DFT results

monoclinic HfO₂, W–Sn complex (W_{Hf}–Sn_{Hf}), charge +1, spin 1/2, about C1 symmetry, nucleus: Hf with 7 O at 2.03 to 2.23 Å, 3.43 Å from the atom with the most spin; PBEsol on HSE06 geometries (remark: hardly checked against measurements for such a metal; the isotropic part lacks core polarization); isotropic ¹⁷⁷Hf hyperfine coupling a 29.3 MHz; axial ¹⁷⁷Hf hyperfine coupling b (A∥ = a + 2b) 1.08 MHz